crystal	space group	method	temperature derivative of the energy gap at 300 K [meV/K]	energy gap shift due to zero-point motion [meV]	vibrational correction to the energy gap at 300 K including zero-point motion [meV]	temperature-induced bandgap shift from 0 K to 300 K [meV]	average high-frequency dielectric constant ε∞
Ba2MgB2S6	C2/m	r2SCAN	-0.44	-196	-272	-76	4.70